First-principles data

GGA-PBEsol run on Hf₂ZrS₂Se₄, neutral S on the Se site (S_Se) (next to 2 Hf and 1 Zr) in a sheet, 27-atom host supercell finished: valence band maximum below the vacuum level = 5.71 eV
DFT-LDA run on Al₃B₂As₅ (100) surface (I4̄m2), 3.7 Å slab finished: valence band maximum below the vacuum level = 5.24 eV